[DFT-PBEsol] Cu2Sb [P4/nmm], Fe substituting for Cu (12-fold site), 1 in 16: density of states within about 0.4 eV of the Fermi level = 0.370 states/eV per atom, spin polarisation near the Fermi level = -16.64 %, net spin moment of the cell = 2.334 μB, largest spin moment on one atom = 2.230 μB
[DFT-PBE] ScRu₂ [P6₃/mmc], neutral ruthenium monovacancy (site 2 of 2), 36 atoms/cell: density of states within about 0.4 eV of the Fermi level = 1.064 states/eV per atom
[DFT-PBEsol] WGe₂ [I4/mmm], neutral germanium monovacancy, 27 atoms/cell: density of states within about 0.4 eV of the Fermi level = 0.370 states/eV per atom
[DFT-PBEsol] Ni, substitutional cobalt atom, substitution level 1/27: density of states within about 0.4 eV of the Fermi level = 1.466 states/eV per atom, spin polarisation near the Fermi level = -67.11 %, largest spin moment on one atom = 1.792 μB
[DFT-PBEsol] A15 Nb₃Ga [Pm3̄n], cadmium atom occupying a gallium lattice site, substitution level 1/8: density of states within about 0.4 eV of the Fermi level = 1.232 states/eV per atom
[DFT-PBE] TaP [P6̄m2], zirconium atom occupying a tantalum lattice site, -1.2% biaxial strain in the (0001) plane, 1/18 doping: density of states within about 0.4 eV of the Fermi level = 0.220 states/eV per atom
[DFT-PBE] Na5C3N6 [Im-3m], neutral N vacancy, 28-atom cell (remark: doubtful: the average over energy may be far from the value at the Fermi level itself, and can even change the other way): density of states within about 0.4 eV of the Fermi level = 0.213 states/eV per atom
[DFT (r2SCAN)] WGeSi [C2/m]: density of states within about 0.4 eV of the Fermi level = 0.141 states/eV per atom
[DFT-PBEsol] C15 Laves phase BaPd₂ [Fd3̄m], silver atom occupying a palladium lattice site, substitution level 1/16 (remark: doubtful): density of states within about 0.4 eV of the Fermi level = 0.335 states/eV per atom
[DFT-PBEsol] magnetite (Fe₃O₄) [Fd3̄m], chromium atom occupying an iron lattice site (6-fold site), substitution level 1/12: density of states within about 0.4 eV of the Fermi level = 0.485 states/eV per atom, spin polarisation near the Fermi level = -59.65 %, net spin moment of the cell = 14 μB, largest spin moment on one atom = 3.478 μB
[GFN1-xTB (tight binding)] Si₄GeC [Pm]: density of states within about 0.4 eV of the Fermi level = 0.256 states/eV per atom
[WC] rock salt ZrN [Fm3̄m]: density of states within about 0.4 eV of the Fermi level = 0.305 states/eV per atom
[revPBE] δ′-Ti₂N, boron atom occupying a nitrogen lattice site, substitution level 1/10: density of states within about 0.4 eV of the Fermi level = 0.508 states/eV per atom
[optB86b-vdW] LuNi2B2C [I4/mmm], Cu substituting for Ni, 25% Cu (remark: doubtful: the average over energy may be far from the value at the Fermi level itself, and can even change the other way): density of states within about 0.4 eV of the Fermi level = 0.452 states/eV per atom
[DFT (r2SCAN)] Zr₂PtZn [P4mm], aluminum atom occupying a zinc lattice site, dopant: Al, 25%: density of states within about 0.4 eV of the Fermi level = 0.543 states/eV per atom
[DFT-PBEsol] AuLiGa [F4̄3m], copper atom occupying a lithium lattice site, dopant: Cu, 6.25%: density of states within about 0.4 eV of the Fermi level = 0.420 states/eV per atom